B3LYP-D4/C-PCM run on aqueous HO2⁻ oxidizing the Si-Si bond of the silicon model cluster SiH3-SiH3, 2 extra explicit H2O, [etchant] = 1 M, multistep oxidation pathway (remark: this method missed its lab check) finished: free energy difference at 25 °C between the two points that fix the ωB97M-V barrier (upper minus lower) = 61.6 kJ mol⁻¹
B3LYP-D4/C-PCM run on aqueous-phase Si-N cleavage by HF + H3PO4 in Si(NH2)2(OH)-N(SiH3)2 (SiN cluster model), associative reaction path, 1 M etchant as a preformed complex, 3 added explicit waters (remark: this method missed its lab check; probably overstates the barrier, as another protonated group would leave first; ωB97M-V's Si-N barriers are far below those from measured etch rates) finished: free energy difference at 25 °C between the two points that fix the ωB97M-V barrier (upper minus lower) = 47.7 kJ mol⁻¹
B3LYP-D4/C-PCM run on aqueous oxidation of the Ge-Ge bond of Ge(OGeH3)3-GeH3 (a cluster model of germanium under its native oxide) by peracetic acid, 3 extra explicit H2O, [etchant] = 1 M, multistep oxidation pathway (remark: this method missed its lab check; B3LYP-D4 and ωB97M-V disagree, so the saddle may be misplaced; ωB97M-V's barriers for Ge and SiGe are far above those from measured etch rates) finished: free energy difference at 25 °C between the two points that fix the ωB97M-V barrier (upper minus lower) = 75.4 kJ mol⁻¹
B3LYP-D4/C-PCM run on hydrolysis of the Hf–O bond in the HfO2 cluster model Hf(OH)3-OHf(OH)3 by H2O in aqueous solution, hydrolyzed in pure water, 2 more waters included explicitly (remark: this method missed its lab check; the metal has fewer neighbors than in many solids, so may react far more easily than its film; the metal may hold too few waters; ωB97M-V's barriers on metals are below measured ones; forms with a further bridge, which can be much lower, were left out) finished: free energy difference at 25 °C between the two points that fix the ωB97M-V barrier (upper minus lower) = 45.5 kJ mol⁻¹
B3LYP-D4/C-PCM run on the aqueous cleavage of the Si-O bond of Si(OH)2F-OSiH3 (a cluster model of SiO2) by F⁻, 6 further explicit waters, etchant at 1 mol/L, associative path (remark: this method missed its lab check) finished: free energy difference at 25 °C between the two points that fix the ωB97M-V barrier (upper minus lower) = 54.2 kJ mol⁻¹
B3LYP-D4/C-PCM run on scission of the Si-N bond of SiF3-NHSiH3 (a Si3N4 model cluster) by HF2⁻ in aqueous solution, A-type (associative) path, +1 explicit H2O, 1 M etchant (remark: this method missed its lab check; with so few waters the barrier may be far off; ωB97M-V's Si-N barriers are far below those from measured etch rates) finished: free energy difference at 25 °C between the two points that fix the ωB97M-V barrier (upper minus lower) = 32.5 kJ mol⁻¹
B3LYP-D4/C-PCM run on wet-etch step in which H3PO4 in water breaks the Al-N bond of the AlN cluster model Al(OH)2(H2O)-NH2, pathway with the entering group first bound to the metal, at 1 M etchant with 3 more explicit waters (remark: this method missed its lab check; the metal has fewer neighbors than in many solids, so may react far more easily than its film; the metal may hold too few waters; ωB97M-V's barriers on metals are below measured ones) finished: free energy difference at 25 °C between the two points that fix the ωB97M-V barrier (upper minus lower) = 35.5 kJ mol⁻¹
B3LYP-D4/C-PCM run on aqueous cleavage of the Sn-O bond of Sn(OH)3-OSn(OH)2CH3 (a cluster model of a tin-oxo resist) by acid hydrolysis with H3O⁺, hydrolysis reaction, 3 additional explicit waters, etchant concentration 1 mol/L (remark: this method missed its lab check; the metal has fewer neighbors than in many solids, so may react far more easily than its film; the metal may hold too few waters; ωB97M-V's barriers on metals are below measured ones; forms with a further bridge, which can be much lower, were left out) finished: free energy difference at 25 °C between the two points that fix the ωB97M-V barrier (upper minus lower) = 23.3 kJ mol⁻¹
B3LYP-D4/C-PCM run on Al-N bond breaking by acid hydrolysis (H3O⁺, aqueous) in the AlCl2(H2O)-NH2 cluster model of AlN, hydrolysis reaction, 3 additional explicit waters, etchant concentration 1 mol/L (remark: this method missed its lab check; the metal has fewer neighbors than in many solids, so may react far more easily than its film; the metal may hold too few waters; ωB97M-V's barriers on metals are below measured ones) finished: free energy difference at 25 °C between the two points that fix the ωB97M-V barrier (upper minus lower) = 57.2 kJ mol⁻¹
B3LYP-D4/C-PCM run on H3PO4-assisted hydrolysis of the Si–O bond in SiH3-OH in water, 1 M etchant, 3 more waters treated explicitly, associative channel (remark: this method missed its lab check) finished: free energy difference at 25 °C between the two points that fix the ωB97M-V barrier (upper minus lower) = 56.7 kJ mol⁻¹
B3LYP-D4/C-PCM run on cleavage of Ge–O in Ge(GeH3)3–OGeH3 by H3PO4 (aq.), native Ge oxide cluster model, 1 M etchant, 3 more waters treated explicitly, associative channel (remark: this method missed its lab check) finished: free energy difference at 25 °C between the two points that fix the ωB97M-V barrier (upper minus lower) = 46.3 kJ mol⁻¹
B3LYP-D4/C-PCM run on aqueous cleavage of the Ge-H bond of GeH2(GeH3)-H (a cluster model of germanium) by F⁻ with NH4⁺, direct reaction with 1 M pre-associated etchant without forming an adduct, 3 extra explicit solvent waters (remark: this method missed its lab check; ωB97M-V's barriers for Ge and SiGe are far above those from measured etch rates) finished: free energy difference at 25 °C between the two points that fix the ωB97M-V barrier (upper minus lower) = 149.7 kJ mol⁻¹